Simulation summary

At the DLPNO-CCSD(T)/CBS//B3LYP-D4 plus ωB97M-V/SMD solvation level, Ge-H bond breaking of GeH$_{2}$(SiH$_{3}$)-H, modeling SiGe, by HF together with H$_{3}$O⁺ in aqueous medium (direct mechanism with no adduct intermediate, 3 additional explicit waters, preformed etchant complex at 1 mol/L) (remark: this method missed its lab check) shows a complexation free energy at 25 °C (reactant complex minus separated reactants) of 35.0 kJ/mol, an activation free energy ΔG‡ for Ge–H scission with Ge–F bond formation and 3 H transfers at 25 °C (referenced to infinitely separated reactants) of 148.9 kJ/mol and a G$_{rel}$ of the product complex (25 °C, reference: infinitely separated reactants) of 16.4 kJ/mol.

At the r2SCAN+rVV10 level, the reaction Pt(MeCp)Me3 → Pt(MeCp)Me2* + Me* (dissociative adsorption) on clean Cu(111) (0.88 nm² slab cell) (remark: this method missed its lab check on barriers; a higher saddle may lie on the way; crowded by its periodic images) shows an energy barrier measured from the adsorbed state of 0.12 eV, a ΔE‡ measured from the infinitely separated reactants of -0.89 eV and an overall reaction barrier, maximum energy rise from any state to a subsequent state of 0.12 eV.

According to r2SCAN molecular dynamics, a PKA on the Ga sublattice of GaP in F$\bar{4}$3m, no. 216 (35.7 eV PKA bonded to 4 P, 144-atom supercell, 0 K, recoil along [1 1 0.17], 28° from the direction to a bonded neighbor, impact parameter 0.5 Å relative to the Ga atom 3.8 Å ahead, single trajectory) has a recoil atom displacement after 57.6 fs of 2.96 Å, a recoil atom displacement after 86.4 fs of 3.34 Å, a recoil atom displacement after 130.55 fs of 3.92 Å, a recoil atom displacement after 194.48 fs of 4.52 Å, a recoil atom displacement after 291.74 fs of 4.36 Å and a recoil atom displacement after 434.2 fs of 3.30 Å.

According to HISS, N$_{O}$ in ordered Hf$_{0.5}$Zr$_{0.5}$O$_{2}$ in Pc, no. 7 (2Hf+1Zr-coordinated O site (mean 2.11 Å), net spin polarization 1 μB in the +2 charge state and 0 μB in the +1 charge state, +2 state taken in its metastable configuration) (remark: such barriers missed their lab check, and real ones can be far lower) has a classical barrier for electron capture at charge state +2 (configuration-coordinate diagram) of 1.66 eV and a Marcus activation energy for electron capture by the defect in charge state +2 of 1.33 eV.

At the RPBE on rescaled r2SCAN geometries level, S trapped at a vacancy of Mo in Mo2C in Pbcn (S next to 4 Mo and 2 C, host C displaced off the lattice sites) (remark: not checked against measurements; the lowest interstitial has a host atom off its site, which may take a high barrier to reach; in the undisturbed crystal it would dissolve less, bind to vacancies more strongly and perhaps move faster) shows an interstitial S–vacancy binding energy without zero-point correction (positive = attractive) of 2.78 eV and a vacancy trap binding energy for the sulfur interstitial (attraction positive, r2SCAN ZPVE included) of 2.80 eV.

At the r2SCAN meta-GGA level, interstitial H in amorphous In2O3 (in cells of 150 atoms) (150-atom supercell, sample 1, E$_{F}$ at the CBM, referenced to ½H$_{2}$) (remark: a learned potential made the glass; not checked against measurements; the trap may ionise in a larger cell; includes a lasting rearrangement of the glass) shows a formation energy of the charge -1 defect at its most stable site as an OH group with two electrons trapped alongside of 0.31 eV.

At the ωB97M-V/SMD//B3LYP-D4 level, the reaction in which H$_{2}$O$_{2}$ oxidizes the Si-Si bond of the silicon model cluster Si(SiH$_{3}$)(OH)$_{2}$-SiH$_{3}$ in water (stepwise oxidative pathway, 1 M etchant, 6 added explicit waters) (remark: this method missed its lab check) shows a complexation free energy at 25 °C (reactant complex minus separated reactants) of 16.1 kJ/mol, a ΔG(separated reactants → intermediate adduct) at 25 °C of 66.6 kJ/mol, a TS2 free energy relative to the sum of the isolated reactants (Si-O forms as Si-Si and O-O break with H transfer, T = 25 °C) of 87.9 kJ/mol and a G$_{rel}$ of the product complex (25 °C, reference: infinitely separated reactants) of -534.9 kJ/mol.

According to RPBE on r2SCAN geometries, vacancy-assisted Mo migration in ScAl in Pm$\bar{3}$m, no. 221 (on the Al sublattice, in a pair with one Al vacancy) (remark: not checked against measurements; the whole cell distorts, so it may depend on the cell's size; an upper bound; activation energies built on it missed their lab check) has a migration barrier in all three dimensions of 2.60 eV and a highest transition-state energy among the impurity hops, referenced to the ground-state impurity–vacancy complex of 2.45 eV.

According to PBEsol ΔSCF on r2SCAN+rVV10 geometries, a C atom (in CH2O2; bonded to H and 2 O, and to Si of the surface) of reacted HCOOH (inserted into a surface Si-Si bond) on F–Si(100)(2×1) with one Si–F bond per dimer atom (areal coverage of 0.85 per square nanometer) (remark: not checked against measurements; other products may be lower) has a C 1s binding energy shift vs. gaseous HCOOH (reference C bonded to H and 2 O) of -2.21 eV.

According to r2SCAN+rVV10, a free-standing (-111) film of 5 cation layers cut from monoclinic (P21/c) ZrO2 (with 6 H2O taken up on each face per 44 Å² cell) (remark: not checked against measurements; some molecules are loosely bound and turn easily; sensitive to the arrangement of H; the k-mesh can miss a band edge) has an ionization energy averaged over both surfaces of 5.62 eV and a χ (mean of both faces) of 1.40 eV.

At the r2SCAN meta-GGA level, a Zn atom (bonded to 4 O at 1.94 to 2.10 Å) in a-InZnO (In:Zn = 2:1) (sample 3, generated by quenching, no defect introduced) (remark: such values missed their lab check; a learned potential made the glass) shows an electric quadrupole interaction constant C_Q(⁶⁷Zn) of 41.6 MHz and an EFG asymmetry parameter η of 0.47.

According to r2SCAN meta-GGA, Pd$_{i}$ in bixbyite Dy$_{2}$O$_{3}$ has a distance between Pd and its nearest neighbor O in the +4 charge state of 2.06 Å, a distance between Pd and its nearest neighbor O in the 0 charge state of 2.00 Å and a distance between Pd and its nearest neighbor O in the -2 charge state of 2.32 Å.